Computed values

According to DFT-r2SCAN, O on C's site at the Si core of the basal 30° Shockley partial in SiC (P63mc) (4H polytype, Burgers vector 1/3⟨1-100⟩, line along ⟨11-20⟩, glide plane (0001), core structure: glide set, with its core atoms paired along the line, one defect per 12.3 Å of line) has a nearest-neighbour distance of O in the bulk, charge state +2 of 2 angstrom and a Löwdin atomic charge on O in the bulk (q = +2) of -0.68 e.